Computed values

Compound; Space group; System; Functional; Remark; Result
CH₂CCH₂* decomposition to CH₂C* + CH₂* on an Si-terminated IrSi(011) slab with axes labelled so that b < a < c; -; -; RPBE//rev-vdW-DF2; -; "intrinsic activation energy of the surface step, from the adsorbed reactant 0.95 eV; apparent activation energy relative to the gas-phase reactant 0.02 eV"
Mo(110), with half a layer of O in threefold hollows (2×1); -; "Mo atom (in F4Mo; bonded to 4 F, and to 2 O of the surface) of reacted MoF6 (split into F4Mo (on Mo and O) and 2 × F (on Mo)), coverage 0.89 per nm²"; RPBE ΔSCF on r2SCAN+rVV10 geometries; "its lab check passed, but had no case like this; other products may be lower; less sure for a transition metal in a compound"; "Mo 3d5/2 binding energy (referenced to the Fermi level, calibrated to one measured line) 230.44 eV; XPS chemical shift of Mo 3d5/2 from the substrate component 2.54 eV"
gas-phase reaction MoOCl4 + Si(OCH3)(OSiH3)3 → MoO(CH3O)Cl3 + SiCl(OSiH3)3; -; "second reactant: a molecular model of a methoxy group; surface modeled: silica"; transition-state theory with Eckart tunneling on PBE0-D3(BJ)//ωB97X-D3(BJ); not checked against measurements; "log₁₀ of the second-order rate constant (cm³ molecule⁻¹ s⁻¹) in the infinite-pressure limit at 100 °C -24.7; log₁₀ of the second-order rate constant (cm³ molecule⁻¹ s⁻¹) in the infinite-pressure limit at 200 °C -23.1; log₁₀ of the second-order rate constant (cm³ molecule⁻¹ s⁻¹) in the infinite-pressure limit at 300 °C -22.1; log₁₀ of the second-order rate constant (cm³ molecule⁻¹ s⁻¹) in the infinite-pressure limit at 400 °C -21.3"
Si dangling bond with two Ge back bonds and one O back bond near the interface between a HfO₂/SiO₂ stack and Si₀.₇₅Ge₀.₂₅(001) strained to the Si lattice constant; -; 0.4 Å into the Si0.75Ge0.25 from interface 4, the lower (001) face of Si0.75Ge0.25 against SiO2, total charge +1, reaction: Si-H → bare Si + H in a nearby bond; hybrid DFT (HSE06); "one path at one site in one model; this method missed its lab check"; "energy of the transition state relative to the neutral passivated site alone and a hole at the valence edge of Si0.75Ge0.25 2.90 eV; energy of the final state relative to the neutral passivated site alone and a hole at the valence edge of Si0.75Ge0.25 1.90 eV"
otherwise hydrogen-terminated Si(110) surface; -; band of the bend of SiH bonded to three Si (4 modes per cell) at the reacting site after the step SiH3CH3(g) → SiH2CH3* + H* (at two bonded surface atoms (bare Si and bare Si)), simulation cell of 1.3 nm²; DFT-PBEsol; "not checked against measurements; the product may have lower forms"; IIR per cell (E ⊥ surface) 2.7 km/mol
gas-phase reaction Sr(OiPr)2 → Sr(OH)(OiPr) + propene; -; -; ωB97M-V//PBE0-D3(BJ); not checked against measurements; "ΔH^‡(298 K), single step 255.1 kJ mol⁻¹; Gibbs free energy of activation at 298 K and 1 bar (one step) 255 kJ mol⁻¹; Gibbs free energy of activation at 500 K and 1 bar (one step) 255 kJ mol⁻¹; Gibbs free energy of activation at 700 K and 1 bar (one step) 256 kJ mol⁻¹"
non-crystalline InGaZnO₄; -; "O atom (bonded to 1 In and 2 Zn; 3.16 Å from the defect) at an O vacancy holding one H (charge -1; as H on metal; the missing O was bonded to 1 In and 3 Zn; nearest metals Zn at 1.7 Å, Zn at 1.9 Å, Zn at 2.6 Å, In at 3.1 Å and Ga at 3.3 Å)"; LAK on r2SCAN geometries; "such values missed their lab check; a learned potential made the glass; metals trap two of the electrons, and in HSE06 such forms are almost never as stable as charge +1"; ¹⁷O quadrupolar coupling constant C_Q 4.66 MHz
cubic AlRu; #221; interstitial ruthenium; RPBE + dilute-defect thermodynamics; "not checked against measurements; a host atom left its site as it relaxed; may not be converged with the cell's size"; effective energy of formation of the defect at low temperature, stoichiometric crystal 5.24 eV
gas-phase reaction Ti(OMe)3(OEt) → Ti(OH)(OMe)3 + C2H4; -; -; CCSD(T)//PBE0-D3(BJ); not checked against measurements; ΔrH(298 K) 62.8 kJ mol⁻¹
gas-phase reaction AsH2(NEtMe) → AsH + HNEtMe; -; -; ωB97M-V//PBE0-D3(BJ); not checked against measurements; "ΔrH(298 K) 119.3 kJ mol⁻¹; Gibbs free energy change of the reaction at 298 K and 1 bar 73 kJ mol⁻¹; Gibbs free energy change of the reaction at 500 K and 1 bar 41 kJ mol⁻¹; Gibbs free energy change of the reaction at 700 K and 1 bar 10 kJ mol⁻¹"
gas-phase conversion of ZrCl₄ to Zr(SiH₃)Cl₃ via silylation by SiH₄ with release of HCl; -; -; r2SCAN-D4//ωB97X-D3(BJ); not checked against measurements; reaction enthalpy ΔHr (298 K) 202.6 kJ mol⁻¹
H-saturated 4H-SiC(0001̄) with single-bilayer steps; -; reaction CH3(g) + H* → CH4(g) (abstraction by a radical) at a surface Si atom at a step's edge, surface supercell of 2.62 nm²; r2SCAN+rVV10; -; "ΔE_ZPE of the intrinsic activation barrier (adsorbed state → TS) -0.03 eV; ZPE correction to the apparent activation barrier, measured from the separated reactants 0.01 eV; zero-point correction to E_ads before reaction 0.03 eV; difference in zero-point energy between the separated products and the separated reactants (products minus reactants) 0.16 eV"
bare monoclinic HfO2(-111); -; C atom (bonded to 2 H, C and Zn) of intact adsorbed ZnEt2, coverage 0.76 per nm²; HSE06 ΔSCF on r2SCAN+rVV10 geometries; its lab check passed, but had no case like this; C 1s XPS peak position on a binding-energy scale zeroed at the adsorbate-free surface's vacuum level and calibrated with one measured line 288.86 eV
gaseous Mo(NH2)4; -; name: tetraamidomolybdenum; ωB97M-V//ωB97X-D3(BJ); -; "proportion of Mo 4d character in the vertically ionised molecular orbital 87 %; proportion of H 1s character in the vertically ionised molecular orbital 11 %; RMS radius of the orbital vacated by vertical ionization 1.3 Å"
Al₂O₃/SiO₂ on a (001)-oriented silicon substrate; -; "O atom (bonded to 1 Si at 1.65 Å and 2 Al at 1.79 to 2.00 Å; 0.1 Å into the amorphous Al2O3 from the SiO2/Al2O3 interface nearest the channel's upper face) in a stack"; PBEsol ΔSCF on HSE06 geometries; "atoms' shifts narrowly missed their lab check; one small model of the interface; includes this model's interface dipole"; "O 1s core-level shift relative to the mean binding energy inside the amorphous SiO₂ on the channel's top face 0.50 eV; initial-state component of the O 1s binding-energy shift, referenced to the average peak position inside the a-SiO₂ on the channel's top surface 0.61 eV; core-hole relaxation part of the O 1s chemical shift with respect to the interior average of the amorphous SiO₂ on the channel's upper surface -0.11 eV"
AlFI₂* on Al-terminated Al₃Ti(110); -; -; RPBE//rev-vdW-DF2; the same calculation in rev-vdW-DF2 missed its lab check on binding energies; "harmonic Gibbs free energy of adsorption at 10 Pa and 200 °C -0.11 eV; harmonic Gibbs free energy of adsorption at 10 Pa and 300 °C 0.16 eV; harmonic Gibbs free energy of adsorption at 10 Pa and 400 °C 0.44 eV"